Compound; Space group; Case; Theory; Remark; Formation energy [eV]
Ga₆PAs₂Sb₃; P3m1; Hᵢ⁰ defect, 36-atom cell, from the pure elements; AM05; doubtful: it includes the strain energy of another functional's geometry; 1.34
Au5In6Sb4; P1; neutral Au vacancy (site 4 of 5), 30-atom cell, from the pure elements; r²SCAN; -; 0.70
Y₂Se₃ (yttrium(III) selenide); C2/m; V_Se⁰ defect (site 2 of 2), 30-atom cell, Se-rich; WC; doubtful: it includes the strain energy of another functional's geometry; 4.46
MgSc2In; Fm-3m; neutral Mg vacancy, 32-atom cell, from the pure elements; DFT-LDA; doubtful: it includes the strain energy of another functional's geometry; 1.20